According to r²SCAN, Hf<sub>3</sub>NbB<sub>4</sub> [Amm2, no. 38] has a states at the Fermi level per eV per atom of its element (Hf 5d) of 0.65, a states at the Fermi level per eV per atom of its element (Nb 4d) of 0.58 and a states at the Fermi level per eV per atom of its element (B 2p) of 0.087. According to r²SCAN, triclinic Na<sub>4</sub>P<sub>4</sub>O<sub>12</sub>·4H<sub>2</sub>O has a bulk over shear modulus of 1.98, a longitudinal sound speed of 4.78 km/s, a transverse sound speed of 2.63 km/s, a mean sound speed of 2.93 km/s, a Debye temperature of 387 K and a minimum lattice thermal conductivity of 1.1 W/(m K). According to r²SCAN, LaIrCuZn [R3m, no. 160] has a plasma frequency of 4.11 eV, a rms Fermi velocity of 4.84 ×10⁵ m/s, a resistivity times mean free path of 15.8 ×10⁻¹⁶ Ω m², a lowest plasma frequency of 3.20 eV, a highest plasma frequency of 4.49 eV and a resistivity times mean free path along best axis of 13.8 ×10⁻¹⁶ Ω m². At the r²SCAN+U level, RbNpVBr<sub>6</sub> [P-31c, no. 163] shows an energy above hull of 42 meV/atom and a density of 4.14 g/cm³.